- GaYI4 [C2/m, no. 12], sheet, 1 layer: HISS (remark: doubtful) CBM effective mass 0.63 m0
- TaBa2Li3N4 [C2/c, no. 15]: MS0 CBM effective mass 0.95 m0
- As2S2Se [P2_1/c, no. 14], sheet, 1 layer: rVV10 CBM effective mass 0.73 m0
- CdCu2I4 [Fmm2, no. 42]: r2SCAN CBM effective mass 0.26 m0